formula	symmetry	case	method	remark	electron band mass [m0]
C14H14I2N2OZn	No. 2	-	rVV10	doubtful	6.14
C14H14Cl2N2OZn	No. 2	-	LDA+U	doubtful	5.05
BiLuO3	No. 161	-	DFT-r2SCAN	-	0.74
BeCd3S4	No. 121	uniaxial [110] strain of +2%	DFT-r2SCAN	-	0.20
Ga4AlAs3Sb2	Imm2	at 2 GPa	DFT-r2SCAN	-	0.07
C2HgN2	I-42d	+3% shear strain between [110] and [001]	EV93	-	1.53
RuO4 (ruthenium tetraoxide)	No. 15	-	rev-vdW-DF2	-	2.45
BaCl8SrZn2	No. 82	-	GLLB-SC	-	0.51
H6MgPbSr	No. 156	-	DFT-r2SCAN	-	0.36
Hg2MgTe4Zn	No. 115	+1% strain along the [001] axis, no transverse cell relaxation	DFT-r2SCAN	-	0.07
C12H12Cl4N2Pd	No. 2	-	rev-vdW-DF2	-	1.01
C8H4As2	No. 14	-	rVV10	-	1.24
Ga5InP6	No. 25	-	DFT (LDA)	doubtful	0.19
BeCd4S5	No. 160	-	DFT-PBEsol	-	0.15
BiSeI (bismuth selenide iodide)	No. 11	under biaxial strain of -0.5% in the (100) plane	LAK	-	0.27
N3Cl (chlorine azide)	No. 36	under 4 GPa pressure	TASK	-	1.59
AgAlS4Ti	No. 5	-	DFT-r2SCAN	-	0.89
wurtzite-derived beryllium silicon nitride	-	+1.5% biaxial strain in (001), no Poisson relaxation	DFT-PBEsol	-	0.48
Al2RuTi	No. 216	-	DFT-PBEsol	-	0.42
Ag2MgSe4Zr	No. 82	+3.6% biaxial strain in (001), no Poisson relaxation	DFT-HSE06	-	0.69
CClN	Pmmn	-	r²SCAN+D3(BJ)	-	0.91
B-ditantalum pentoxide	-	uniaxial [100] strain of -3%	DFT-PBEsol	-	1.34
Ba2GeO4 (dibarium germanate)	No. 40	-	DFT (LDA)	-	0.38
LiTaO3 (lithium metatantalate)	No. 65	-	DFT-HSE06	-	0.51
CsIBr2 (cesium dibromoiodate(I))	No. 194	-	DFT-r2SCAN	-	1.20
Cl6CsI	No. 148	under biaxial strain of -3% in the (0001) plane	DFT-PBEsol	-	1.15
Se (elemental selenium)	No. 15	under biaxial strain of +0.5% in the (001) plane	r²SCAN+D3(BJ)	-	0.77
C5H5N3Te	No. 2	-	DFT (LDA)	-	1.39
Cu2HgSiS4	I-42m	at 8 GPa	OFR2	-	0.18
La2MgO6Si	No. 148	under biaxial strain of -3.6% in the (0001) plane	DFT-HSE06	-	0.50
BrCa3Cl2Sb	No. 123	-	DFT-r2SCAN	-	0.42
AuI4Li3	No. 38	at the lattice parameters of Li3AgI4	DFT-r2SCAN	-	0.27